Ti2Co21B6 (Fm-3m): theory against experiment

Lattice constant a: measured: 10.537 Å (298 K) | calculated: DFT-PBE 10.45 Å